Calculated properties

Li5GaGe2O8 in Pc, elements: metals
functional: r2SCAN meta-GGA
minimum swap energy ΔE_swap over pairs of unlike atoms: 0.13 eV

orthorhombic HfIrCu(021) in Cmcm, orthorhombic
functional: r2SCAN meta-GGA
surface energy: 1.98 J/m2

cubic Tb16FeP15 in Im-3m, cubic
functional: DFT (PBEsol)
bulk modulus: 90 GPa

Ba2InNbO6 in Fm-3m
functional: HSE06 with spin-orbit coupling where it matters, at 300 K
HSE06 electron DOS mass: 6.22 m0

orthorhombic Er4Pd3Cu in Pmm2, orthorhombic
functional: r2SCAN meta-GGA
ρ: 10.31 g/cc
signed distance to the hull of all other phases (positive above): -1 meV atom⁻¹
density of states at the Fermi level: 0.59 per eV per atom

Ca3AlAs3 in Pnma
functional: DD-r2SCANH with spin-orbit coupling
smallest vertical gap relative to the band gap E_g, both from DD-r2SCANH: 0.00 eV

monoclinic Pd5Se4 in P2_1/c, monoclinic
functional: r2SCAN+rVV10
heat of formation: -0.33 eV per atom

α-NiMoO4 in C2/m
functional: r2SCAN meta-GGA
ρ: 4.99 g/cc
signed distance to the hull of all other phases (positive above): -69 meV atom⁻¹
cohesive energy (E_coh): 5.45 eV per atom